Simulation summary

- CaPbF4 (R-3m), +1% biaxial strain in the (0001) plane: GGA-PBEsol strain normal to the (0001) plane -1.030 %
- AgAl$_3$FeNi$_3$ (No. 99): PET-OMat-S (machine-learned potential) bulk modulus 149 GPa
- SrSi2 (P4332): PET-OMat-S (machine-learned potential) bulk modulus 59 GPa; vs experimental value: bulk modulus = 50.3 GPa (SrSi2 type)
- N$_5$Ti$_3$V$_2$ (No. 71), -0.5% [100] uniaxial strain: r²SCAN longest distance from V to its first shell of neighbours 2.100 Å, mean transverse strain 0.133 %
- SrMg2N2 (P4mm), -1.5% uniaxial strain along [100]: SevenNet-l3i5 (machine-learned potential) energy relative to the unstrained cell 1.679 meV/atom, uniaxial stress, positive in tension -2.143 GPa
- HfNbZrTiO8 (I-4), +2.4% biaxial strain in the (001) plane: GGA-PBE net moment 0.0 μB/atom
- B2 RuAl (Pm-3m), +1% biaxial strain in the (111) plane, other dimensions held: GGA-PBEsol lowest optical phonon at the zone centre (negative if imaginary) 305.5 cm⁻¹
- Ge$_3$MoSi$_3$W$_2$ (No. 8): SevenNet-0 (machine-learned potential) volume 15 Å³/atom